DFT results

- PtSnS (platinum tin sulfide) (Pca21): HSE m_e* 0.21 m0